Task: estimate the Tersoff (force field) result for C2Si3 (Cm, no. 8) (uniaxial strain ε = -2.4% along [100]).
Answer: E_strain 10.44 meV/atom and applied uniaxial stress (σ > 0 for tension) -11.60 GPa

Q: What does DFT (PBEsol) give for Cd2AsCl (P3m1, no. 156) (uniaxially strained by +2% along [0001], zero transverse strain)?
A: The softest optical mode frequency at q = 0 (negative if unstable) is 30.18 cm⁻¹.

Q: What does SCAN give for Sc2Tl (P63/mmc)?
A: The N(E) within ~0.2 eV of E_F is 1.307 states/eV per atom.

Task: estimate the DFT (PBEsol) result for NbTiO4 (Cmmm, no. 65).
Answer: formation enthalpy -2.86 eV atom⁻¹

Task: estimate the WC result for PbS (P63/mmc, no. 194).
Answer: average electron effective mass 0.27 m_e
In the lab, PbS (halite, Fm-3m) shows an electron mass of 0.16 m_e.

Task: estimate the PET-MAD-S 1.6 (machine-learned potential) result for AlHf4N3 (P63/mmc, no. 194).
Answer: B_0 179 GPa

Q: What does GFN1-xTB (tight binding) give for InGaN2 (P3m1) (-1.2% uniaxial strain along [0001])?
A: The E_strain is 0.948 meV/atom and the applied uniaxial stress (σ > 0 for tension) is -1.650 GPa.

Q: What does B3LYP give for cubic BaTiO3 (Pm-3m) (+2.4% biaxial strain in the (001) plane)?
A: The computed E_g^dir is 3.329 eV.
When unstrained BaTiO3 (Pm-3m) is measured, the band gap is 3.41 eV (thermal gap from high-temperature equilibrium conductivity (above 600 C), conductivity minimum vs PO2).